Computed values

* AgZn2I5 (P1), at 3 GPa: DFT-PBEsol cell volume per atom 30.0 A^3/atom
* Pt7Cu (Fm-3m): LAK (remark: doubtful) DOS within ~0.2 eV of EF 1.236 states/eV per atom
* Cu2AgPS4 (#31), +0.8% equibiaxial strain in (001): B3PW91 calculated direct gap Eg,dir 2.892 eV
* PbBa2F6 (#71): DFT-PBEsol aggregate shear-wave velocity VS 2.039 km s⁻¹, θD^el 257.4 K